Simulation summary

Within rev-vdW-DF2, γ-Cl<sub>2</sub>Zn is found to have a magnetic moment per atom of 0.00 Bohr magnetons per atom.
Within DFT-r2SCAN, HgMg<sub>2</sub>Zn<sub>3</sub> in P6<sub>3</sub>/mmc is found to have a magnetic moment per atom of 0.00 Bohr magnetons per atom.